DFT results

| compound | space group | case | method | result | experimental value |
|---|---|---|---|---|---|
| HgCsSb | Pbca | - | r2SCAN meta-GGA | magnetic moment 0.0 μB per atom | - |
| LiC5 | C2/m | - | r2SCAN meta-GGA | crystallographic density D_x 2.24 g/cm³; E_compound − E_competing phases 19 meV atom⁻¹; cohesive energy (E_coh) 6.62 eV/atom; DOS(E_F) 0.16 per eV per atom | - |
| fergusonite yttrium niobate | - | - | r2SCAN+rVV10 | formation enthalpy -3.5 eV/atom | - |
| InCsSb4 | C2 | - | r2SCAN+rVV10 | shear modulus 10 GPa; Young's modulus (Y) 25 GPa | - |
| α-tin(II) sulfide | - | - | r2SCAN+rVV10 | formation enthalpy -0.5 eV/atom | formation enthalpy -105 kJ/mol |
| In2Cs2O3 | Pnc2 | - | r2SCAN+rVV10 | magnetic moment 0.0 μB per atom | - |
| Ti6C5 | C2/m | (10-1) surface | r2SCAN meta-GGA | E_surf 2.0 J/m2 | - |
| Sn3HgSbAs | P2_1/m | - | r2SCAN+rVV10 | cell volume per atom 26 A^3/atom | - |
| NiSi3P4 | Pmn2_1 | - | r2SCAN meta-GGA | calculated E_g^dir 0.65 eV | - |
| In3S4 | I-43d | - | r2SCAN meta-GGA | crystallographic density D_x 5.03 g/cm³; cohesive energy (E_coh) 3.31 eV/atom; DOS(E_F) 0.367 per eV per atom | - |
| Sn2Bi2Se5 | P-3m1 | - | HSE06+D3 | calculated E_g^dir 0.38 eV; crystallographic density D_x 7.26 g/cm³; E_compound − E_competing phases 19 meV atom⁻¹ | Sn2Bi2Se5 (orthorhombic): density 6.7046 g/cm³ (calculated from X-ray cell) |
| SnMgAg2Te4 | I-42m | temperature: 300 | Boltzmann equation in PET-MAD, on a structure that the potential relaxed and DFT didn't | wave-like tunneling fraction of κ_L at 300 K from the Boltzmann transport equation with a machine learning potential 5.07 %; Γ_4ph/Γ_total of heat-carrying modes (300 K, BTE, ML potential) 26.2 %; phonon MFP at 50% of cumulative κ_L at 300 K from the Boltzmann transport equation with an MLIP 54.7 nm; 300 K lattice thermal conductivity (LTC) along a from the Peierls–Boltzmann equation using a machine-learned potential 1.59 W/m-K; bb component of the lattice thermal conductivity tensor at 300 K (BTE with MLIP force constants) 1.59 W/m-K; lattice thermal conductivity along the c axis at 300 K (BTE, MLIP) 1.38 W/m-K | - |
| (10-17) SnNa2GeI3Br3 surface | R3 | - | r2SCAN+rVV10 | E_surf 0.2 J/m2 | - |
| AlBa11Sb3As6 | Iba2 | - | r2SCAN meta-GGA | magnetic moment 0.0 μB per atom | - |
| Al2Sc6N | Fm-3m | - | r2SCAN meta-GGA | K_0 83 GPa | - |
| Ba2SiAs4 | I-42d | temperature: 300, bands: hse06, carriers: electrons, doping: 19 | strained cells' levels (r2SCAN, without spin-orbit coupling) | CBM deformation potential E_def 1.5 eV | - |